First-principles data

Q: What does GGA-PBEsol give for a neutral manganese vacancy defect (VMn) in MgMn2Te4 (I41/amd) (28-atom cell)?
A: The near-Fermi-level density of states (DOS, window half-width ≈ 0.4 eV) is 0.550 states/eV per atom, the spin polarisation in the vicinity of the Fermi level is 35.84 %, the net magnetic moment of the simulation cell (spin only) is 24.95 Bohr magnetons and the maximum atom-resolved spin moment is 3.936 Bohr magnetons.

Task: estimate the HSE12s result for GdScGe (100) (I4/mmm) (4.2 Å film).
Answer: net magnetization 2.67 μB per atom